Simulation summary

At the DFT (PBEsol) level, Sr2ZrRuO6 (P4/mmm, no. 123) (remark: not the ground state) shows a density of states N(E) averaged over approximately E_F ± 0.2 eV of 0.381 states/eV per atom, a spin polarization ratio near the Fermi energy of 6.92 % and a highest spin moment of any atom of 0.983 μ_B.

At the WC level, cubic strontium molybdate(IV) (Pm-3m, no. 221) shows a density of states N(E) averaged over approximately E_F ± 0.2 eV of 0.352 states/eV per atom.

At the DFT (r2SCAN) level, ordered Zr0.4Ti0.6N (R-3m, no. 166) shows a density of states N(E) averaged over approximately E_F ± 0.2 eV of 0.397 states/eV per atom.

According to DFT (PBEsol), HfTi4N5 (I4/m) has a density of states N(E) averaged over approximately E_F ± 0.2 eV of 0.433 states/eV per atom.